Simulation summary

Q: What does DFT (r2SCAN) give for monoclinic Mg$_{2}$PtAuGa (C2/c, #15)?
A: The ρ is 9.361 g cm⁻³, the mean nearest-neighbour distance is 2.606 Å, the cell parameter a is 8.954 Å, the lattice parameter b is 5.439 Å, the lattice constant c is 8.425 Å and the β (conventional cell) is 118.0 °.

Q: What does hybrid DFT (HSE06) give for monoclinic Ti$_{2}$W (C2/m, #12)?
A: The electronic DOS in a window of about ±0.2 eV centered on the Fermi energy is 1.009 states/eV per atom.

Task: estimate the PET-OMat-S (machine-learned potential) result for trigonal BaAl$_{2}$Ge$_{2}$O$_{8}$ (P-3, #147).
Answer: arithmetic mean of the Voigt and Reuss shear moduli 30.47 GPa, Young's modulus (Voigt–Reuss–Hill average) 80.46 GPa, C11 137.2 GPa, C12 65.94 GPa, C13 44.27 GPa and C33 102.4 GPa

Task: estimate the DFT (PBEsol) result for tetragonal ordered Na$_{0.5}$Li$_{0.5}$AlTe$_{2}$ (I-4, #82) (remark: doubtful).
Answer: m$_{e}$* 0.31 m_e

Q: What does hybrid DFT (HSE06) give for monoclinic Pd$_{5}$Sn (C2/m, #12) (+3% isotropic strain within the (010) plane)?
A: The theoretical electronic band gap is 0.00 eV.

Q: What does hybrid DFT (HSE06) give for tetragonal Mg$_{2}$NbAg$_{3}$ (P4/mmm, #123)?
A: The lowest zone-center optical phonon frequency (negative if imaginary) is 68.37 cm-1.

Task: estimate the DFT (PBEsol) result for orthorhombic Mo$_{2}$CuNi (Pmm2, #25).
Answer: heat of formation 0.10 eV per atom

Task: estimate the DFT (PBEsol) result for rhombohedral CsErTe$_{2}$ (R-3m, #166) (remark: not the ground state; doubtful).
Answer: electronic DOS in a window of about ±0.2 eV centered on the Fermi energy 1.683 states/eV per atom

Q: What does DFT (r2SCAN) give for tetragonal VAgAl$_{2}$ (P4/mmm, #123)?
A: The out-of-plane (c-axis) ρλ product is 21.85 10⁻¹⁶ Ω m².

Task: estimate the DFT (PBEsol) result for monoclinic KSeO$_{2}$F (P2$_{1}$/m, #11) (under uniaxial strain of +0.8% in the [100] direction) (remark: without LO-TO splitting).
Answer: highest-frequency Γ mode without LO–TO splitting 880 cm-1

Q: What does DFT (PBEsol) give for Zn2AsBr (I-42d) (remark: doubtful)?
A: The static dielectric constant κ is 13.6.

Task: estimate the hybrid DFT (HSE06) result for orthorhombic MnFe$_{2}$ (Cmcm, #63) (+2.4% biaxial strain parallel to (100), zero out-of-plane strain).
Answer: theoretical electronic band gap 0.00 eV